Simulation summary

1. RbAg3CdC6N6 (P312), neutral C vacancy, 34-atom cell: r²SCAN+D3(BJ) total spin magnetic moment of the cell 2 μ_B, max. atomic spin moment m<sub>s</sub> 1.555 μ_B
2. triclinic CuWO<sub>4</sub>, Re dopant on a Cu site (Re<sub>Cu</sub>), 1/4 substitution: r2SCAN meta-GGA (remark: not the ground state) total spin magnetic moment of the cell 4 μ_B